Formula & Space group & Theory & Remark & Alloy formation enthalpy from the Cm parent compounds Ge$_{2}$Si$_{7}$C$_{3}$ and Sn$_{2}$Si$_{7}$C$_{3}$ [meV per atom] \\
\hline
C$_{3}$GeSi$_{7}$Sn & Cm, No. 8 & r2SCAN-L & doubtful: it includes the strain energy of another functional's geometry & 48.39 \\